* antipolar Pbca-ZrO2 with 3.12% of the host cations replaced by lutetium and 3.12% by tantalum, fully relaxed, single Zr30LuTaO64 SQS: LDA (remark: not checked against measurements) calculated band gap (counting any defect levels) 3.6 eV